First-principles data

scandium gallium oxide (Sc$_{3}$GaO) (Pm-3m); MACE-MPA-0 (machine-learned potential); shear modulus (Hill average) 64.16 GPa; Young's modulus (Hill average) 160.0 GPa; elastic constant C11 183.9 GPa; elastic constant C12 66.05 GPa; elastic constant C44 67.90 GPa; Poisson's ratio (Hill average) 0.247
PbMoO4 (I41/amd); PET-MAD-S 1.6 (machine-learned potential); shear modulus (Hill average) 16.61 GPa; Young's modulus (Hill average) 46.10 GPa; elastic constant C11 110.0 GPa; elastic constant C12 35.01 GPa; elastic constant C13 47.04 GPa; elastic constant C33 145.7 GPa [experiment: PbMoO4 (I41/a): shear modulus 24.45 GPa (298 K, Hill average from single-crystal elastic constants, ultrasonic pulse), Young's modulus 66 GPa]